Simulation summary

Formula, Space group, System, Functional, EA [eV]
PbCdSSe, R3m, "(11-20) surface, 6.3 Å film", DFT-PBEsol, 3.80